adsorbed O$_3$ on 4H-SiC(000$\bar{1}$):H with every surface C site bearing one H, coverage 1.02 × 10¹⁴ cm⁻², molecular state by r2SCAN+rVV10 (remark: the gap nearly closes, so it's sensitive to the cell and method) => shortest adsorbate-surface O(ads)···H(surf) contact (non-bonded) 2.36 Å, largest change in O–O bond distance upon adsorption 0.036 Å